(-111)-oriented hydroxylated monoclinic HfO2 with 2.3 terminal OH per nm² and 2.3 bridging OH per nm², one impact of a neutral 25 eV Ar atom, 0° incidence, line of flight 0.89 Å from O located 1.8 Å under the top and 1.97 Å from O located 1.3 Å under the top, surface temperature 0 K, at the frame of greatest force on the projectile by r2SCAN molecular dynamics (remark: the total energy wasn't well conserved; one trajectory, not a mean) → kinetic energy of the projectile 4.49 eV
AlN(0001) surface with NH2 on 75 % of the outermost Al atoms and NH3 on the remaining 25 %, one impact of a neutral 25 eV Ar atom, along the normal, aimed 0.1 Å from the highest Al atom, closest distance of the line 0.75 Å to H 0.6 Å above the top and 0.90 Å to H 0.5 Å above the top, with the slab at 0 K, depths taken from the host's highest atom, positive beneath, negative above by r2SCAN molecular dynamics (remark: the total energy wasn't well conserved; one trajectory, not a mean) → projectile KE after 96.9 fs 0.31 eV, projectile KE after 127.6 fs 1.18 eV, projectile KE after 150.6 fs 1.86 eV, projectile KE after 187.1 fs 2.87 eV, projectile KE after 203.1 fs 3.04 eV
bare TiN(100) slab, one impact of a neutral 15 eV Ar atom, at normal incidence, trajectory 1.08 Å from the outermost N and 1.12 Å from Ti lying 0.2 Å below the top, 0 K substrate, depths referenced to the uppermost host atom, positive downward, negative above it by r2SCAN molecular dynamics (remark: one trajectory, not a mean) → projectile KE after 61.5 fs 1.22 eV, projectile KE after 81.2 fs 2.93 eV, projectile KE after 98 fs 3.79 eV, projectile KE after 112 fs 3.97 eV, projectile KE after 126.1 fs 4.00 eV, projectile KE after 140.1 fs 3.98 eV
bare silicon (100) with p(2×2) dimer buckling, one impact of a neutral 50 eV Kr atom, launched straight down at a 0 K slab, toward a spot 0.1 Å from the highest Si atom, on a line 0.10 Å from a top Si and 1.82 Å from another Si 1.4 Å below the top, depths counted down from the highest host atom, negative values lying above it by r2SCAN molecular dynamics (remark: one trajectory, not a mean) → projectile KE after 1.2 fs 49.99 eV, projectile KE after 7.3 fs 49.82 eV, projectile KE after 13.4 fs 48.90 eV, projectile KE after 19.5 fs 46.07 eV, projectile KE after 26.2 fs 30.83 eV, projectile KE after 27.6 fs 25.81 eV
bare a-InGaZnO4 surface, one impact of a neutral 25 eV Ar atom, perpendicular impact on a slab at 0 K, lateral offsets of 0.86 Å from O lying 2.0 Å below the uppermost host atom and 1.02 Å from Zn lying 2.0 Å below it, depth negative above that atom by r2SCAN molecular dynamics (remark: one trajectory, not a mean; a learned potential made the glass) → projectile KE after 1.2 fs 25.04 eV, projectile KE after 7.1 fs 25.05 eV, projectile KE after 13 fs 24.78 eV, projectile KE after 19 fs 22.10 eV, projectile KE after 27.9 fs 5.22 eV, projectile KE after 50.4 fs 1.75 eV
clean (100)-oriented tungsten surface, one impact of a neutral 25 eV He atom, incident at 90° to the surface plane, undeflected path 0.90 and 1.31 Å from W atoms at the top and 1.5 Å below it, respectively, target temperature 0 K, depth increasing inward from the highest host atom by r2SCAN molecular dynamics (remark: one trajectory, not a mean) → projectile KE after 311.8 fs 0.07 eV